DFT results

r2SCAN meta-GGA run on RbUO3Cl (space group P2_1/m, monoclinic), +1% axial strain in the [100] direction (remark: without LO-TO splitting) finished: highest phonon wavenumber at q = 0 (without LO–TO splitting) = 838 1/cm
PET-OMAD-S+D3(BJ) (machine-learned potential) run on Ca3Ga3Sn2VO14 (space group P321, trigonal) (remark: without LO-TO splitting) finished: highest phonon wavenumber at q = 0 (without LO–TO splitting) = 746 1/cm
GGA-PBEsol run on ruthenium (remark: without LO-TO splitting) finished: highest phonon wavenumber at q = 0 (without LO–TO splitting) = 267 1/cm
GGA-PBEsol run on Tl2SiS3 (space group C2/m, monoclinic) (remark: without LO-TO splitting) finished: highest phonon wavenumber at q = 0 (without LO–TO splitting) = 552 1/cm
SG4 run on sodium lithium iridium hydride NaLi2IrH6 (space group P-3m1, trigonal) (remark: without LO-TO splitting) finished: highest phonon wavenumber at q = 0 (without LO–TO splitting) = 2074 1/cm
GGA-PBEsol run on silver lanthanum yttrium sulfide Ag2LaYS4 (space group I-4m2, tetragonal) (remark: without LO-TO splitting) finished: highest phonon wavenumber at q = 0 (without LO–TO splitting) = 310 1/cm
rVV10 run on tetragonal CHN (space group I4mm, tetragonal), under 2 GPa pressure (remark: without LO-TO splitting) finished: highest phonon wavenumber at q = 0 (without LO–TO splitting) = 3097 1/cm
MACE-MPA-0 (machine-learned potential) run on Ti2Ta2W2C3 (space group C2/m) (remark: without LO-TO splitting) finished: highest phonon wavenumber at q = 0 (without LO–TO splitting) = 627 1/cm
GGA-PBEsol run on scandium niobate (space group Cmmm, orthorhombic), +1.6% axial strain in the [100] direction (remark: without LO-TO splitting) finished: highest phonon wavenumber at q = 0 (without LO–TO splitting) = 775 1/cm
MACE-MPA-0 (machine-learned potential) run on Ti-Cr-Pd compound TiCr2Pd9 (space group P4/mmm, tetragonal) (remark: without LO-TO splitting) finished: highest phonon wavenumber at q = 0 (without LO–TO splitting) = 205 1/cm
rVV10 run on C8H7NO2 (space group P2_1, monoclinic), under 1 GPa pressure (remark: without LO-TO splitting) finished: highest phonon wavenumber at q = 0 (without LO–TO splitting) = 3300 1/cm
GGA-PBEsol run on AgF2H (space group R-3m, rhombohedral), +1% equibiaxial strain in (0001) (remark: without LO-TO splitting) finished: highest phonon wavenumber at q = 0 (without LO–TO splitting) = 1572 1/cm
PET-OMat-S (machine-learned potential) run on LaIr2AsSi (space group I4mm, tetragonal) (remark: without LO-TO splitting) finished: highest phonon wavenumber at q = 0 (without LO–TO splitting) = 365 1/cm
MACE-MPA-0 (machine-learned potential) run on Y-Co-Ag-Au compound Y6Co4AgAu (space group I4/mmm, tetragonal) (remark: without LO-TO splitting) finished: highest phonon wavenumber at q = 0 (without LO–TO splitting) = 168 1/cm
rigid-ion Morse (force field) run on SnSiO4 (space group F-43m, cubic) (remark: without LO-TO splitting) finished: highest phonon wavenumber at q = 0 (without LO–TO splitting) = 1030 1/cm
GGA-PBEsol run on potassium oxide (space group P4_2/mnm, tetragonal) (remark: without LO-TO splitting) finished: highest phonon wavenumber at q = 0 (without LO–TO splitting) = 271 1/cm